First-principles data

According to HSE06, the Si_B-V_B complex in boron nitride [No. 216] (charge -1, spin 1/2, about Cs symmetry, nucleus: B with 4 N at 1.52 to 1.59 Å, 1.52 Å from the atom with the most spin) (remark: in a test radical the isotropic part was over 25% off the all-electron value) has a ¹¹B Fermi contact term A_iso of -20.2 MHz and a dipolar hyperfine coupling T of ¹¹B (A∥ = a_iso + 2T) of 3.09 MHz.